DFT results

Task: estimate the HSE06 on r2SCAN geometries result for a Zn atom (bonded to 4 O; 3.78 Å from the defect) at interstitial H (charge -1; as H on metal; nearest metals Ga at 1.6 Å, Ga at 3.3 Å, Ga at 3.4 Å, Ga at 3.5 Å and Ga at 3.5 Å) in a-Ga-Zn-O (cation ratio Ga:Zn = 2:1) (remark: such values missed their lab check; a learned potential made the glass; usually not the lowest form at this charge).
Answer: ⁶⁷Zn quadrupolar coupling constant C_Q 31.4 MHz

Q: What does LAK with a full core hole on r2SCAN geometries give for an O atom (neighbours Zn at 1.93 Å (which has 4 O), Zn at 1.93 Å (4 O), Zn at 1.94 Å (4 O), In at 2.22 Å (6 O)) in a-In-Zn-O (cation ratio In:Zn = 1:2) (defect-free, melt-quenched sample 3, broadened by 1 eV, energy scale aligned to the experimental peak of ZnO) (remark: not checked against measurements; a learned potential made the glass)?
A: The O K-edge absorption intensity at the top of peak 1 of 5 (as a cross section) is 0.83 Mb, the oxygen K-edge photoabsorption cross section at peak 2 of 5 is 0.85 Mb, the O K-edge XAS peak height (absolute cross section, 3rd of 5 peaks) is 0.76 Mb, the photoabsorption cross-section σ at O K-edge peak 4 of 5 is 0.80 Mb and the photoabsorption cross-section σ at O K-edge peak 5 of 5 is 0.44 Mb.

Task: estimate the r2SCAN molecular dynamics result for the recoil ejection of MoO from the surface of monolayer of MoS2, then modified (S replaced by 2 O: 2.9 per nm²) (E_recoil = 9.188 eV applied to MoO as a whole along the outward surface normal, 1 Mo-S and 3 Mo-O surface bonds, Mo 1.53 Å below the topmost atom, 1.40 nm² cell, 0 K, single trajectory, desorbing fragment = kicked atoms and any ligands dragged along, minus those lost).
Answer: magnetic moment within the departing fragment's atomic spheres at 14.53 fs 1.05 μB, magnetic moment within the departing fragment's atomic spheres at 29.45 fs 1.74 μB, magnetic moment within the departing fragment's atomic spheres at 46.9 fs 1.89 μB, magnetic moment within the departing fragment's atomic spheres at 67.9 fs 2.20 μB, magnetic moment within the departing fragment's atomic spheres at 91.9 fs 2.42 μB and magnetic moment within the departing fragment's atomic spheres at 118.9 fs 2.43 μB

Q: What does PBEsol ΔSCF on r2SCAN geometries give for an added O atom (bonded to 1 Hf at 2.04 Å and 3 Ti at 2.13 to 2.15 Å; 1.2 Å outside the electrode's outer plane that the polarization points towards) at interstitial O (1.2 Å outside the electrode's outer plane that the polarization points towards) in a stack of TiN(111)/o-Hf₀.₅Zr₀.₅O₂/TiN(111) capacitor with 5.6 excess O atoms/nm² (remark: atoms' shifts narrowly missed their lab check; one small model of the interface; the oxide has a head-to-head domain wall; includes a wider rearrangement of the stack; atoms move off their sites; the shift's zero is unsure by a few tenths of an eV)?
A: The O 1s core-level binding-energy shift relative to the mean line 3 to 5.5 Å from the metal in the defect-free orthorhombic Hf₀.₅Zr₀.₅O₂ is -0.35 eV, the initial-state part of the O 1s shift (relative to the mean line 3 to 5.5 Å from the metal in the orthorhombic Hf0.5Zr0.5O2 without the defect) is 0.04 eV and the final-state (screening) part of the O 1s shift (relative to the mean line 3 to 5.5 Å from the metal in the orthorhombic Hf0.5Zr0.5O2 without the defect) is -0.39 eV.

Q: What does PBEsol + harmonic transition-state theory on rescaled r2SCAN geometries and vibrations give for C migration by the interstitial mechanism in Ti5Si3 (P63/mcm) (in the slowest direction, within the (001) plane) (remark: not checked against measurements; a lower path may have been missed)?
A: The common logarithm of the diffusion constant in m² s⁻¹ at 100 °C is -57.4, the common logarithm of the diffusion constant in m² s⁻¹ at 400 °C is -34.3, the common logarithm of the diffusion constant in m² s⁻¹ at 800 °C is -23.6, the activation energy for diffusion from the Arrhenius slope at 400 °C is 3.84 eV and the common logarithm of the diffusion frequency factor D₀ in m²/s at 400 °C is -5.6.

Task: estimate the r2SCAN ΔSCF on r2SCAN+rVV10 geometries result for an S atom (in F2S; bonded to 2 F, and to Ge of the surface) of reacted SF4 (split into F2S (on Ge) and 2 × F (on Ge)) on clean Ge(100)-p(2×2) with buckled dimers (surface coverage 0.78 nm⁻²) (remark: its lab check passed, but had no case like this; other products may be lower; less sure, as electrons probably drifted into a level that the hole pulls down).
Answer: BE(S 2p3/2) relative to E_vac of the surface prior to adsorption (single-line experimental calibration) 170.52 eV

Q: What does B2GP-PLYP-D3(BJ)//ωB97X-D3(BJ) give for the EI fragmentation Mn(CF₃)(CO)₅ + e⁻ → [CO]⁺ + Mn(CF₃)(CO)₄ + 2e⁻ (gas phase) (remark: not checked against measurements)?
A: The thermochemical threshold at 0 K is 15.82 eV.

Q: What does DFT-r2SCAN give for an O atom (bonded to 3 Ga and 1 Zn; to 2 Ga and 1 Zn without the defect; 3.84 Å from the defect) at interstitial H (charge +1; as a hydroxyl; nearest metals Ga at 2.5 Å, Ga at 2.5 Å, Zn at 2.9 Å, In at 3.0 Å and In at 4.0 Å) in In-Ga-Zn oxide (amorphous, 1:2:1 metal atomic ratio) (remark: such values missed their lab check; a learned potential made the glass; includes a lasting rearrangement of the glass)?
A: The ¹⁷O quadrupole coupling C_Q (eQV_zz/h) is 5.51 MHz and the electric field gradient asymmetry parameter is 0.27.